Calculated properties

Ba3Ag4In2 (C2/m) | DFT (r2SCAN) | partial DOS of Ba 5d states at E_F per eV and Ba atom 0.77 | partial DOS of Ag 4d states at E_F per eV and Ag atom 0.041 | partial DOS of In 5s states at E_F per eV and In atom 0.047 | partial DOS of In 5p states at E_F per eV and In atom 1.11
Pt5Cu (#12) | DFT (r2SCAN) | partial DOS of Pt 5d states at E_F per eV and Pt atom 1.20 | partial DOS of Cu 3d states at E_F per eV and Cu atom 0.37